DFT results

ordered Hf0.5Zr0.5S1.5Se0.5 [C2/m], freestanding sheet, 3 monolayers / r2SCAN+D3(BJ) / calculated band gap: 1.08 eV
Cs2NiCl5 [I4mm] / DFT (PBEsol) / orientationally averaged effective hole mass (harmonic average): 1.871 m₀